Q: What does rev-vdW-DF2 give for NbV2Se4Te2 (P3m1) (fixed NbMo2Se4Te2 cell)?
A: The magnetic moment is 0.3 μ_B/atom.

Task: estimate the DFT-r2SCAN result for FeCo3Pd (P1) (ordered, space group P1).
Answer: magnetic moment 1.7 μ_B/atom

Q: What does DFT (LDA) give for RhNi3 (Pmmn)?
A: The magnetic moment is 0.7 μ_B/atom.

Task: estimate the OFR2 result for MnFe7 (Fm-3m).
Answer: magnetic moment 2.8 μ_B/atom

Task: estimate the HSE12 result for Ni2VTaO6 (R3).
Answer: magnetic moment 0.2 μ_B/atom

Q: What does LAK give for MoRh3Co2 (P-6m2)?
A: The magnetic moment is 0.8 μ_B/atom.

Task: estimate the DFT-HSE06 result for lanthanum vanadium trioxide (Imma).
Answer: magnetic moment 0.4 μ_B/atom

Task: estimate the DFT-r2SCAN result for V2GaS4 (I41/amd) (uniaxially strained by +2% along [110]).
Answer: magnetic moment 0.0 μ_B/atom